First-principles data

crystal & space group & functional & result \\
\hline
Na2SnF4 & C2/c & DFT-r2SCAN & electron band mass 0.99 m_e \\
Y$_{2}$(CO$_{3}$)$_{2}$(C$_{2}$O$_{4}$)·2H$_{2}$O & #63 & r2SCAN+rVV10 & calculated E$_{g}$ 4.04 eV \\
NH$_{3}$SO$_{3}$ & #61 & r2SCAN+rVV10 shifted to the HSE06 gap & direct optical absorption onset E$_{onset}$ at 1 μm⁻¹ 8.84 eV; calculated absorption threshold measured from the band-gap energy 1.10 eV; direct optical absorption onset E$_{onset}$ at 10 μm⁻¹ 9.22 eV; direct optical absorption coefficient α at λ = 589 nm 0.00 per μm; limiting efficiency of a 0.5-micrometre-thick solar cell based on the direct absorption spectrum 0.0 % \\
cesium silver manganese bromide Cs$_{3}$AgMn$_{2}$Br$_{8}$ & #164 & r2SCAN+U+rVV10 & conduction-band density-of-states effective mass 0.49 m_e; effective density of states at the conduction band edge at 300 K 8.7e+18 per cm³; spacing of the two lowest conduction bands in the spin channel of the CBM 0.60 eV; hole effective mass 2.0 m_e; m*$_{DOS}$,h 3.6 m_e; effective valence band density of states (300 K) 1.7e+20 per cm³ \\